DFT results

Calculations on Sb₈Te₃ [C2/m] with rev-vdW-DF2 yield a density of states within about 0.4 eV of the Fermi level of 0.199 states/eV per atom.
With DFT-r2SCAN, we obtain for Ga₄IrPd₃Y₂ [P-4m2] a density of states within about 0.4 eV of the Fermi level of 0.518 states/eV per atom.
Calculations on a neutral vacant S site (Vac_S) (site 2 of 5) in S₅Se₃TaW₃ [Pm] (supercell size: 24 atoms) with DFT (LDA) yield a density of states within about 0.4 eV of the Fermi level of 0.308 states/eV per atom.
With r²SCAN+D3(BJ)-ATM, we obtain for GaRuSr₂ [R3m] a density of states within about 0.4 eV of the Fermi level of 0.652 states/eV per atom.
With DFT-r2SCAN, we obtain for a neutral vacant Mg site (Vac_Mg) (next to 1 Hf, 5 Mg and 8 Ni) in HfMg₃Ni₄ [P4/mmm] (supercell size: 32 atoms) a density of states within about 0.4 eV of the Fermi level of 0.587 states/eV per atom.
Calculations on Pb substituting for Ge in YFeGe [I4/mmm] (1 in 10) with DFT (LDA) yield a density of states within about 0.4 eV of the Fermi level of 0.751 states/eV per atom, a net spin moment of the cell of 0.020 μB and a largest spin moment on one atom of 0.003 μB.
Calculations on In₃Zr₅ [P6₃/mcm] with r²SCAN+SOC yield a density of states within about 0.4 eV of the Fermi level of 0.967 states/eV per atom.
With DFT-r2SCAN, we obtain for CoGe₂Ni₃Si₂ [Amm2] a density of states within about 0.4 eV of the Fermi level of 0.237 states/eV per atom.